With DFT (PBEsol), we obtain for a Mn3Sb2(10-11) slab (#166) (13.4 Å thick layer) (remark: doubtful) a net magnetization of 0.58 μB/atom. Calculations on the (110) surface of MnAu2Ga (Fm-3m) (4.5 Å film) with r2SCAN meta-GGA yield a net magnetization of 1.18 μB/atom. With MVS, we obtain for HgTi (#123) (remark: doubtful) a net magnetization of 0.60 μB/atom. With MS0, we obtain for NaCeSe2 (R-3m) a net magnetization of 0.25 μB/atom. Calculations on a Ni4Pt3Co2(001) slab (#12) (11.1 Å thick layer) with r2SCAN meta-GGA yield a net magnetization of 0.94 μB/atom. Calculations on Ni4PtMn3 (#65) with DFT (PBEsol) yield a net magnetization of 1.53 μB/atom. With HSE06 hybrid DFT, we obtain for the (010) surface of ReFeP (Pnma) (7.5 Å film) a net magnetization of 0.66 μB/atom. Calculations on Co6CrMnSc4 (#12) with DFT (PBEsol) yield a net magnetization of 0.66 μB/atom. Calculations on Al2Co4ScZr (#123) with DFT (PBEsol) yield a net magnetization of 0.13 μB/atom. Calculations on a CoRuTa(10-10) slab (#194) (14.6 Å thick layer) with DFT (PBEsol) yield a net magnetization of 0.06 μB/atom. With HSE06 hybrid DFT, we obtain for a PdEuGe3(100) slab (#107) (8.9 Å thick layer) a net magnetization of 1.39 μB/atom. With DFT (PBEsol), we obtain for the (001) surface of Cr3Co (Cmcm) (6.0 Å film) (remark: doubtful) a net magnetization of 0.33 μB/atom. With DFT (PBEsol), we obtain for a (001)-oriented film of CuAg2Co2 (≈11-Å-thick layer with the outermost Ag substituted by In, indices in the ordered crystal's lattice basis) a net magnetization of 0.63 μB/atom. With HSE06 hybrid DFT, we obtain for a rosiaite-type MnSb2O6(11-20) slab (7.8 Å thick layer) a net magnetization of 0.56 μB/atom. Calculations on a PdPtCo3(11-20) slab (#160) (6.6 Å thick layer) with DFT-LDA yield a net magnetization of 1.22 μB/atom. Calculations on a 2D slab of VZrSe4 (#10) (2-layer slab) with r2SCAN+D3(BJ) yield a net magnetization of 0.19 μB/atom. Calculations on Mn7AsP3 (#187) with r2SCAN meta-GGA yield a net magnetization of 1.77 μB/atom. With DFT (PBEsol), we obtain for a CuPt3Co2(101) slab (#123) (10.4 Å thick layer) a net magnetization of 0.81 μB/atom. With DFT-LDA, we obtain for a (110)-oriented film of CuK2O2 (≈11-Å-thick layer with the outermost Cu substituted by Hg, indices in the ordered crystal's lattice basis) a net magnetization of 0.10 μB/atom. With r2SCAN+rVV10, we obtain for a Co3V(0001) slab (#166) (13.9 Å thick layer) (remark: doubtful) a net magnetization of 0.53 μB/atom. With r2SCAN meta-GGA, we obtain for a GaCo3Sc2(10-10) slab (#194) (4.3 Å thick layer) a net magnetization of 0.68 μB/atom. With LDA (VWN), we obtain for a CuPtFe(110) slab (#44) (8.6 Å thick layer) a net magnetization of 1.08 μB/atom. With r2SCAN+rVV10, we obtain for an AuPt2Fe(11-20) slab (#166) (4.1 Å thick layer) a net magnetization of 1.10 μB/atom. With DFT (PBEsol), we obtain for L21 AlCo2Ta a net magnetization of 0.49 μB/atom. Measurements on it find a saturation moment per atom of 0.375 μB (L2_1). Calculations on the (001) surface of wolframite-type FeMoO4 (P2/c) (9.8 Å film) with r2SCAN meta-GGA yield a net magnetization of 0.67 μB/atom. With HSE06 hybrid DFT, we obtain for an Al4CoRhRu2(11-20) slab (#160) (4.2 Å thick layer) a net magnetization of 0.29 μB/atom. With DFT-LDA, we obtain for MgZnV2O6 (Amm2) a net magnetization of 0.20 μB/atom. Calculations on the (101) surface of FeRh4 (I4/mmm) (7.9 Å film) with BEEF-vdW (remark: not the ground state) yield a net magnetization of 0.63 μB/atom. Calculations on SnNi5 (#65) with r2SCAN meta-GGA (remark: doubtful) yield a net magnetization of 0.31 μB/atom. Calculations on the (100) surface of MnAg3Se4 (I-42m) (5.8 Å film) with DFT (PBEsol) yield a net magnetization of 0.25 μB/atom. Calculations on a CrKS2(11-20) slab (#164) (7.2 Å thick layer) with TPSS yield a net magnetization of 0.75 μB/atom. Calculations on Fe (P6/mmm) with DFT (PBEsol) (remark: doubtful) yield a net magnetization of 0.48 μB/atom. Measurements on Fe (bcc ferrite (α)) find a saturation moment per atom of 2.22 μB.